DFT results

InMoHf₂ (space group Fm-3m); r2SCAN meta-GGA; density: 11.97 g/cm³; energy above competing phases: 119 meV/atom; states at Fermi level: 0.52 per eV per atom